DFT results

With HSE06+D3, we obtain for NaCl-type SnSe a net moment of 0.00 μB per atom.